Simulation summary

Task: estimate the HSE06 result for interstitial H near the interface of SiO2 on relaxed Si0.75Ge0.25(001) (0.2 Å into the Si0.75Ge0.25 from interface 1, bonded to 2 Si at charge +1, bonded to 1 Si at charge -1) (remark: one site in one model; this method missed its lab check).
Answer: isotropic part of the 29Si hyperfine tensor at the atom with the largest spin, charge state 0 -350.9 MHz